Computed values

Q: What does r2SCAN give for HfFeRuGa [I-4m2]?
A: The net moment is 0.00 μB/atom.

Task: estimate the r2SCAN+U result for Na2NiPd2O6 [C2/m].
Answer: net moment 0.00 μB/atom

Q: What does r2SCAN+rVV10 give for RbYMnTe3 [Cmcm]?
A: The net moment is 0.00 μB/atom.

Q: What does r2SCAN+U give for CsW(PO4)2 [C2/m]?
A: The net moment is 0.00 μB/atom.

Task: estimate the r2SCAN result for GdZnSn2 [P4/nmm].
Answer: net moment 0.00 μB/atom

Q: What does r2SCAN give for Hf4NiSi [P4/mcc]?
A: The net moment is 0.07 μB/atom.

Q: What does r2SCAN give for U2O2Te [I4/mmm]?
A: The net moment is 1.20 μB/atom.

Task: estimate the r2SCAN result for Na2Mg2IO6 [C2/m].
Answer: net moment 0.09 μB/atom